HfZrGa₆ [I4mm, tetragonal], (114) slab
functional: PBEsol
surface energy: 1.27 J/m²

Ti₂Mo₂C₃ [C2/m, monoclinic], spin-orbit: if heavy
functional: r2SCAN with the coupling to phonons
Sommerfeld coefficient γ in r2SCAN, with any correction for spin-orbit coupling: 7.61 mJ/(mol K²)

BaPd₄Sb₄ [I4/m, tetragonal], (130) slab
functional: r2SCAN
work function: 4.03 eV

Mg₁₁HgAs₈ [C2, monoclinic], temperature: 300, mass of: Hg, mass: 24.3
functional: Boltzmann equation in PET-MAD, on a structure that the potential relaxed and DFT didn't, with Hg's mass set to 24.3
mean lattice thermal conductivity at 300 K by the Boltzmann equation in a learned potential, with one element's mass changed: 2.50 W/(m K)
lattice thermal conductivity in its best direction at 300 K by the Boltzmann equation in a learned potential, with one element's mass changed: 2.61 W/(m K)
lattice thermal conductivity in its worst direction at 300 K by the Boltzmann equation in a learned potential, with one element's mass changed: 2.34 W/(m K)
ratio of the best direction's lattice thermal conductivity to the worst's at 300 K by the Boltzmann equation in a learned potential, with one element's mass changed: 1.12
mean lattice thermal conductivity with one isotope of each element at 300 K by the Boltzmann equation in a learned potential, with one element's mass changed: 2.50 W/(m K)
mean width of the phonons, as a share of their frequency, at 300 K by the Boltzmann equation in a learned potential, with one element's mass changed: 2.39 %

ScW₂B₄ [Immm, orthorhombic]
functional: PBEsol
shear modulus: 239 GPa
Young's modulus: 565 GPa

CuTe₃ [Im3̄m, cubic]
functional: r2SCAN+rVV10
plasma frequency along a: 6.94 eV
plasma frequency along b: 6.94 eV
plasma frequency along c: 6.94 eV
highest plasma frequency of any direction: 6.94 eV

FeSi2 [Cmce]
functional: AMSET without the carriers' screening of phonons (r2SCAN's bands fitted to HSE06's, with spin-orbit coupling)
mobility of electrons at 900 K by AMSET: 1 cm²/(V s)
peak power factor with electrons at 900 K by AMSET: 14.4 μW/(cm K²)
Seebeck coefficient with 10¹⁹ electrons per cm³ at 900 K by AMSET: -683 μV/K
peak figure of merit with electrons at 900 K for an assumed lattice: 1.07
mobility of electrons at 900 K by AMSET along the second-best axis: 1 cm²/(V s)
rate at which polar phonons scatter electrons in the pure crystal at 900 K: 161.1 per ps

Zr₄O₇(O₂) [P1, triclinic]
functional: r2SCAN with independent particles and G0W0's gap, at long wavelengths
long-wave birefringence by independent particles: 0.053
long-wave refractive index by independent particles: 2.11

AgCu₄Ta₃O₁₂ [P1̄, triclinic], temperature: 300
functional: r2SCAN+U
share of the heat-carrying phonons' scattering that is by four-phonon collisions at 300 K by the Boltzmann equation in r2SCAN+U: 12.4 %
free path beyond which half of the heat is carried at 300 K by the Boltzmann equation in r2SCAN+U: 10.0 nm

NaFe₄P₁₂ [Im3̄, cubic]
functional: r2SCAN
bulk modulus: 144 GPa

BaHgSnP₂ [Cc, monoclinic], temperature: 600, bands: hse06, carriers: holes, doping: 19
functional: AMSET without the carriers' screening of phonons (r2SCAN's bands fitted to HSE06's, with spin-orbit coupling)
mobility of holes at 600 K by AMSET: 30 cm²/(V s)
mobility of holes at 600 K by AMSET along the second-best axis: 28 cm²/(V s)
share of polar phonons in the pure crystal's scattering of holes at 600 K: 98 %
rate at which polar phonons scatter holes in the pure crystal at 600 K: 101.5 per ps
mobility with 10¹⁹ holes per cm³ at 600 K by AMSET: 27 cm²/(V s)
conductivity with 10¹⁹ holes per cm³ at 600 K by AMSET: 43 S/cm

YbO [Fm-3m]
functional: r2SCAN
formation energy: -3.18 eV per atom

PtC [Fm3̄m, cubic]
functional: r2SCAN
spin polarisation of the current, negative for the minority spin: 0.00 %
lowest plasma frequency of any direction: 8.41 eV
highest plasma frequency of any direction: 8.41 eV
resistivity times mean free path: 6.0 10⁻¹⁶ Ω m²
resistivity times mean free path, along the best axis: 6.0 10⁻¹⁶ Ω m²
resistivity times mean free path, along the worst axis: 6.0 10⁻¹⁶ Ω m²

BaTiO₃ [Cmc2₁, orthorhombic]
functional: r2SCAN
density: 5.81 g/cm³
energy above competing phases: 6 meV/atom
cohesive energy: 6.45 eV/atom
experiment: BaTiO3 (perovskite, P4mm): density = 6.02 g/cm³

LuO(NO₃) [I4̄, tetragonal]
functional: r2SCANh
formation energy: -1.64 eV per atom

Hg₃SeS₂ [P4₂/mnm, tetragonal]
functional: r2SCAN+rVV10
density: 7.36 g/cm³
energy above competing phases: 80 meV/atom
cohesive energy: 2.01 eV/atom
states at Fermi level: 0.00 per eV per atom

MgTaVRhIr₂Sb₃ [Cm, monoclinic]
functional: r2SCAN
density: 10.57 g/cm³
energy above competing phases: 18 meV/atom
cohesive energy: 5.22 eV/atom

LaRh₃O₆ [Cmcm, orthorhombic]
functional: r2SCAN
lattice thermal conductivity along a at 300 K by the Boltzmann equation in r2SCAN: 27.97 W/(m K)
lattice thermal conductivity along b at 300 K by the Boltzmann equation in r2SCAN: 35.13 W/(m K)
lattice thermal conductivity along c at 300 K by the Boltzmann equation in r2SCAN: 8.48 W/(m K)
free path beyond which half of the heat is carried at 300 K by the Boltzmann equation in r2SCAN: 39.5 nm
mean lattice thermal conductivity with one isotope of each element at 300 K by the Boltzmann equation in r2SCAN: 23.88 W/(m K)
share of the heat-carrying phonons' scattering that is by four-phonon collisions at 300 K by the Boltzmann equation in r2SCAN: 3.3 %

MgCdInAsSe₂ [P6₃mc, hexagonal], (202̄1) slab
functional: r2SCAN
remark: may be polar
surface energy: 0.53 J/m²

HfTi2Nb4 [R-3m], (01-15) surface
functional: r2SCAN
surface energy: 2.06 J/m²

W₅B₄C₃ [P6̄m2, hexagonal]
functional: r2SCAN
net magnetic moment: 0.00 μB per atom

NF₃ [R3m, rhombohedral], (101̄0) slab
functional: r2SCAN+rVV10
surface energy: 0.07 J/m²

Ba₆Gd₂Te₃O₁₈ [P3̄, trigonal], temperature: 300
functional: HSE06
share of the heat-carrying phonons' scattering that is by four-phonon collisions at 300 K by the Boltzmann equation in HSE06: 17.0 %
free path beyond which half of the heat is carried at 300 K by the Boltzmann equation in HSE06: 5.2 nm

WNiB [Pnma]
functional: PBEsol
bulk modulus: 337 GPa

SrLaZnTl [Cmcm, orthorhombic]
functional: r2SCAN
shear modulus: 17 GPa
Young's modulus: 43 GPa

Ba₃Sc₂IrO₉ [P3̄m1, trigonal]
functional: r2SCAN
shear modulus: 85 GPa
Young's modulus: 212 GPa

HfNb₃O₆ [R3̄, rhombohedral], temperature: 300, grain: 50
functional: r2SCAN
lattice thermal conductivity along c at 300 K by the Boltzmann equation in r2SCAN: 14.72 W/(m K)
share of the lattice thermal conductivity in r2SCAN at 300 K that is left in grains of 50 nm: 31 %

calcite LuBO₃ [R3̄c, rhombohedral]
functional: PBEsol
mean linear thermal expansion at 300 K in the full quasi-harmonic approximation by PBEsol: 3.6 10⁻⁶/K
share of the positive part of the expansion at 300 K that modes with a negative Grüneisen parameter cancel, by PBEsol: 18 %
lowest thermal expansion in any direction at 300 K by PBEsol: -1.0 10⁻⁶/K
highest thermal expansion in any direction at 300 K by PBEsol: 12.6 10⁻⁶/K
experiment: linear thermal expansion coefficient = 1.5 10⁻⁶/K (calcite, along a)

Fe₇Co [Im3̄m, cubic]
functional: r2SCAN
net magnetic moment: 2.52 μB per atom

Cu₂PdO₄ [Imma, orthorhombic]
functional: r2SCAN+U
volume: 10.7 Å³ per atom

c-Hf₃N₄
functional: full matrix elements in PBEsol, on HSE06's bands
electron mobility from full matrix elements: 400 cm²/(V s)

(NOF₂)(BF₄) [P1, triclinic]
functional: BSE on r2SCAN
linear dichroism of the O K edge: 15.60 Mb
depth of the O K edge's first peak under the conduction band by the Bethe-Salpeter equation: 7.7 eV